DFT results

r2SCAN+rVV10 run on hydroxylated monoclinic ZrO2(001) slab carrying 7.5 bridging OH groups per square nanometer, gain peak (mostly the O-H stretch of hydrogen-bonded OH bonded to two Zr; the lower in wavenumber of 2 such) in the infrared difference spectrum (after less before, reacting groups only, field normal to the surface, 20 cm-1 line width) of the step O-H* + MoO2Cl2 → O-MoO2Cl* + HCl, 1.1 nm² supercell (remark: not checked against measurements; the product may have lower forms) finished: infrared intensity gained (per cell, as that of one line of the same height) = 2.1 km/mol
r2SCAN+rVV10 run on a single Bi adatom on bare rutile TiO2(110), unreacted with the surface (remark: this method missed its lab check; depends on the slab's thickness) finished: binding energy against the free atom (positive if bound) = 0.94 eV